With DD-RSH-CAM, we obtain for silicon-site tin (Sn_{Si}) in β-Si3N4 (remark: this charge state isn't settled) a dNN(Sn–N) at q = +1 of 1.94 Å, a distance of the Sn atom from the lattice site, charge +1 of 0.11 Å, a dNN(Sn–N) at q = 0 of 1.96 Å, a distance of the Sn atom from the lattice site, charge 0 of 0.08 Å, a dNN(Sn–N) at q = -2 of 2.10 Å and a distance of the Sn atom from the lattice site, charge -2 of 1.77 Å. With r²SCAN, we obtain for an O atom (bonded to 4 In; 3.52 Å from the defect) at interstitial H (charge +1; as a hydroxyl; nearest metals Ga at 2.4 Å, In at 2.5 Å, In at 2.7 Å, In at 2.9 Å and In at 3.0 Å) in amorphous InGaZnO4 (remark: such values missed their lab check; a learned potential made the glass) a ¹⁷O NMR quadrupolar coupling parameter C_Q of -1.98 MHz and an electric field gradient asymmetry parameter of 0.80. Calculations on the reaction Al(acac)(CH3)2* → Al(CH3)2* + acac* on Mo(110) (acac: acetylacetonate) with rev-vdW-DF2 yield a TS Al···O distance (bond cleavage) of 3.18 Å, an imaginary frequency of the transition state (magnitude, rigid slab) of 42 cm⁻¹, a Q_ads^TS (Bader, net) of -1.30 e and a zero-point vibrational energy correction to the forward reaction barrier of -0.01 eV. Calculations on Pca2₁ ZrO2 with 6.25% Lu on cation sites, compensated by vacancies on 1.56% of O sites ((111) growth plane, -2% biaxial strain, disorder represented by a single quasi-random Zr30Lu2O63 supercell) with r²SCAN+rVV10 yield a Bader charge of Lu (average) of 2.20 e, a Bader charge of Zr (average) of 2.68 e and a Bader charge of O (average) of -1.35 e. Calculations on the reaction CH3C(O)2CHC(CH3)O* → CH3C(O)2CHC(CH2)O* + H* on Ru(10-15) with harmonic transition-state theory on r²SCAN+rVV10//rev-vdW-DF2 (remark: the same calculation in rev-vdW-DF2 missed its lab check on barriers) yield a log₁₀ of the forward rate constant kf (s⁻¹) at 200 °C of 11.8, a log₁₀ of the forward rate constant kf (s⁻¹) at 300 °C of 11.9, a log₁₀ of the forward rate constant kf (s⁻¹) at 400 °C of 12.0 and a base-10 logarithm of the per-site reverse rate constant in s⁻¹ at 300 °C and unit coverages of 4.6. With r²SCAN, we obtain for the Ir(111)/Si-terminated 3C-SiC(111) coincidence interface containing C (A = 0.77 nm² per solute, coincidence lattice of 4:3 surface meshes, azimuthal rotation 30°, SiC strained by 1.9% and 1.9%) (remark: not checked against measurements; an idealized interface, with no sites tried inside the SiC; the conductor would break within itself first) a free-surface segregation energy from an interstitial site in bulk Ir (negative if bound), solute on the Ir fracture surface of -2.40 eV. With rev-vdW-DF2, we obtain for RhH(PF3)3(ads) on P-precovered Rh(111) with an P areal density of 5.1 × 10^14 cm⁻² (supercell area of 1.57 nm²) (remark: this method missed its lab check on clean surfaces) a formation energy referenced to solid Rh and gas-phase HF, PH3 and H2 of -6.82 eV and an E_ads − E_ads(clean surface), positive if weaker of 1.13 eV. Calculations on SiCl4 on the (110) surface of tungsten with detailed balance with unit sticking on r²SCAN+rVV10//rev-vdW-DF2 (remark: the same calculation in rev-vdW-DF2 missed its lab check on binding energies) yield a base-10 logarithm of the desorption rate constant in s⁻¹ at 200 °C of 8.5, a base-10 logarithm of the desorption rate constant in s⁻¹ at 300 °C of 9.7 and a base-10 logarithm of the desorption rate constant in s⁻¹ at 400 °C of 10.5.